Calculated properties

With r2SCAN+D3(BJ), we obtain for C₁₈H₁₀Te₂ [P2₁/c] a hole effective mass (harmonic mean over directions) of 2.340 m0. Calculations on LaSn₂BiO₆ [R3̄] with DFT-PBEsol yield a hole effective mass (harmonic mean over directions) of 1.831 m0. Calculations on Hf₂TiSiO₈ [P2/m] (at 6 GPa) with DFT-PBEsol yield a hole effective mass (harmonic mean over directions) of 1.816 m0. Calculations on Ca₂OS [Pmmn] with DFT-PBEsol yield a hole effective mass (harmonic mean over directions) of 0.512 m0. With DFT (LDA), we obtain for CsRbSn2O3 [R-3m] (+2.4% shear strain between [1-100] and [0001]) a hole effective mass (harmonic mean over directions) of 0.166 m0, an energy relative to the unstrained structure of 0.717 meV/atom and a shear stress σs of 0.418 GPa. With r2SCAN+rVV10, we obtain for LaTaO4 [Cmc21] (remark: doubtful) a hole effective mass (harmonic mean over directions) of 2.538 m0. Calculations on post-perovskite magnesium metagermanate [Cmcm] (at 4 GPa) with SCAN+rVV10 yield a hole effective mass (harmonic mean over directions) of 1.655 m0. Calculations on K₂InGaTe₄ [C2] with DFT-PBEsol yield a hole effective mass (harmonic mean over directions) of 0.515 m0. With rVV10, we obtain for C₇H₃F₂As [P2₁/m] (remark: doubtful) a hole effective mass (harmonic mean over directions) of 2.570 m0. Calculations on lead hexafluorozirconate [Cmme] with mBJ (remark: doubtful) yield a hole effective mass (harmonic mean over directions) of 1.054 m0. Calculations on C₂H₄N₂NiSe₄ [P2₁/c] (with the lattice vectors of C₂H₄N₂NiS₄) with r2SCAN+rVV10 (remark: doubtful) yield a hole effective mass (harmonic mean over directions) of 3.212 m0. Calculations on sodium metagallate [R3̄m] (with the lattice vectors of AgGaO₂) with optB88-vdW (remark: doubtful) yield a hole effective mass (harmonic mean over directions) of 1.298 m0.